GaP, complex formed by Mg replacing Ga and O replacing P (Mg_Ga–O_P), charge -1, spin 1/2, about Cs symmetry, nucleus: P with 4 Ga at 2.35 to 2.37 Å, 2.36 Å from the atom with the most spin, mean of 2 alike | HSE06 hybrid DFT (remark: the isotropic part lacks core polarization) | smallest-magnitude principal value of the ³¹P hyperfine tensor 101 MHz | middle principal phosphorus-31 HFC value by magnitude 105 MHz | largest-magnitude principal value of the ³¹P hyperfine tensor 153 MHz